Simulation summary

Pb2In2S3Po2 (P-3m1), +2.4% biaxial strain in the (0001) plane by BEEF-vdW => ΔE vs. the undeformed cell 6.031 meV atom⁻¹, average of the two in-plane principal stresses (tension taken as positive) 1.413 GPa
Ti$_2$ReSSe$_5$ (#8) by r2SCAN+D3(BJ) => V/N 21 Å³ per atom